Simulation summary

GaCuSTe(010) surface [Cc], 8.0 Å film; r2SCAN; surface energy: 0.39 J/m²
Rb2VF2Cl4 [C2/m], (110) surface, 5.6 Å film; CHGNet 0.3.0+D3(BJ) (machine-learned potential); surface energy: 0.14 J/m²